Calculated properties

r²SCAN run on La2NiIrO6 (P21/c), 193Ir Mössbauer parameters finished: isomer shift against Ir metal (Ir) = -1.10 mm/s
r²SCAN run on Y6Ir2O (P21/c), 193Ir Mössbauer spectrum finished: isomer shift against Ir metal (Ir) = 2.54 mm/s
r²SCAN run on BaSr6Ir (C2/c), 193Ir Mössbauer spectrum finished: isomer shift against Ir metal (Ir) = 2.97 mm/s
r²SCAN run on Nb2Ir2Au (P4/mbm), 193Ir Mössbauer parameters finished: isomer shift against Ir metal (Ir) = 1.68 mm/s
r²SCAN run on Ta2Ir2In (P4/mbm), 193Ir Mössbauer parameters finished: isomer shift against Ir metal (Ir) = 1.35 mm/s
r²SCAN run on Y3Mg3IrPt2 (P-62m), 193Ir Mössbauer spectrum finished: isomer shift against Ir metal (Ir) = 1.82 mm/s
r²SCAN run on MgVRuIr (F-43m), 193Ir Mössbauer parameters finished: isomer shift against Ir metal (Ir) = 0.91 mm/s, quadrupole splitting (Ir) = 0.00 mm/s
r²SCAN run on Mn2Co2IrPtGa2 (P-4m2), 193Ir Mössbauer parameters finished: isomer shift against Ir metal (Ir) = 0.12 mm/s
r²SCAN run on CaAc2IrO6 (P21/c), 193Ir Mössbauer spectrum finished: isomer shift against Ir metal (Ir) = -1.06 mm/s
r²SCAN run on MgIrGa (P-6m2), 193Ir Mössbauer parameters finished: isomer shift against Ir metal (Ir) = 0.04 mm/s
r²SCAN run on Ca4RuIr2 (C2/m), 193Ir Mössbauer parameters finished: isomer shift against Ir metal (Ir) = 2.32 mm/s
r²SCAN run on YIrAs (P-62m), 193Ir Mössbauer spectrum finished: isomer shift against Ir metal (Ir) = -0.73 mm/s
r²SCAN run on Cs2RbIrO6 (Fm-3m), 193Ir Mössbauer parameters finished: isomer shift against Ir metal (Ir) = 3.36 mm/s, quadrupole splitting (Ir) = 0.00 mm/s
r²SCAN run on CsNiIrF6 (Imma), 193Ir Mössbauer spectrum finished: isomer shift against Ir metal (Ir) = -3.06 mm/s
r2SCAN+rVV10 run on Y6IrI10 (P-1), 193Ir Mössbauer parameters finished: isomer shift against Ir metal (Ir) = 3.36 mm/s
r²SCAN run on Mg2Ir4In2B (I4/mmm), 193Ir Mössbauer parameters finished: isomer shift against Ir metal (Ir) = -0.52 mm/s
r²SCAN run on Y2ZrIr3 (P63/mmc), 193Ir Mössbauer parameters finished: isomer shift against Ir metal (Ir) = 1.16 mm/s
r2SCAN+rVV10 run on Y8IrGe3Te4 (R-3m), 193Ir Mössbauer parameters finished: isomer shift against Ir metal (Ir) = 3.21 mm/s
r²SCAN run on PaCo2Ir (P4/mmm), 193Ir Mössbauer parameters finished: isomer shift against Ir metal (Ir) = 1.46 mm/s
r²SCAN run on HfFe4Ir (F-43m), 193Ir Mössbauer spectrum finished: isomer shift against Ir metal (Ir) = 0.35 mm/s, quadrupole splitting (Ir) = 0.00 mm/s
r²SCAN run on IrPt2Ge4 (C2/m), 193Ir Mössbauer parameters finished: isomer shift against Ir metal (Ir) = -0.29 mm/s
r²SCAN run on BaIrIn3 (I4mm), 193Ir Mössbauer parameters finished: isomer shift against Ir metal (Ir) = -0.12 mm/s
r²SCAN run on Mn2Ni9Ir (P4/mmm), 193Ir Mössbauer parameters finished: isomer shift against Ir metal (Ir) = 0.88 mm/s
r2SCAN+rVV10 run on Gd6IrCl11 (C2/m), 193Ir Mössbauer parameters finished: isomer shift against Ir metal (Ir) = 3.28 mm/s
r²SCAN run on Y4RhIr (C2/c), 193Ir Mössbauer parameters finished: isomer shift against Ir metal (Ir) = 2.54 mm/s
r²SCAN run on Y2IrSi2 (C2/m), 193Ir Mössbauer parameters finished: isomer shift against Ir metal (Ir) = 0.08 mm/s
r2SCAN+rVV10 run on La3IrS2 (I4/mmm), 193Ir Mössbauer parameters finished: isomer shift against Ir metal (Ir) = 3.68 mm/s
r²SCAN run on CaIrAl4 (Pmma), 193Ir Mössbauer parameters finished: isomer shift against Ir metal (Ir) = 0.87 mm/s
r²SCAN run on SrIrAl6 (P4/mmm), 193Ir Mössbauer parameters finished: isomer shift against Ir metal (Ir) = 1.02 mm/s
r²SCAN run on CaCoIrAs2 (I-4m2), 193Ir Mössbauer parameters finished: isomer shift against Ir metal (Ir) = -0.50 mm/s
r2SCAN+rVV10 run on IrOF2 (Pca21), 193Ir Mössbauer parameters finished: isomer shift against Ir metal (Ir) = -1.45 mm/s
r²SCAN run on SrRuIrB2 (I-4m2), 193Ir Mössbauer parameters finished: isomer shift against Ir metal (Ir) = 0.60 mm/s